Simulation summary

We ran DFT-r2SCAN on the Ag2 Cd1 Ge1 S4 (100) surface (Pna2₁, #33) (AgCdS₂-terminated, with GeS beneath) and found that its surface energy σ is 0.28 J/m².
We ran DFT-r2SCAN on the Ir2 Mg1 O6 (100) surface (P4₂/mnm, #136) (terminated by 3 O, with MgIr₂ beneath) and found that its surface energy σ is 1.76 J/m².